Within LDA, a P(Se) center in SnWS3Se in P3m1, #156 (1 of 4 replaced) is found to have a calculated gap between filled and empty levels of 0.000 eV.
An As(Se) center in yttrium cadmium selenide (Y2CdSe4) in I41/amd, #141 (1 of 16 replaced) was studied in PBEsol, where its calculated gap between filled and empty levels equals 0.000 eV.